Compound, Symmetry, Theory, Shear modulus [GPa], Young modulus [GPa]
CaCo2O4, Pmmn, r2SCAN+U, 79, 204
hexagonal CaNiIr4, P-6m2, r²SCAN, 86, 227